Calculated properties

bilayer of GaSe-type Ga2SSe (S-Ga-Ga-Se from the bottom) on GaSe-type Ga2SSe (Se-Ga-Ga-S from the bottom) in AbbA AccA stacking, stacking written from the bottom layer up, anion sites capitalized
functional: HSE06-D3(BJ) on r2SCAN+rVV10 geometries
remark: not checked against measurements; sensitive to the layer spacing, which this method didn't relax
energy relative to AbbA BaaB stacking: 95.12 meV per unit cell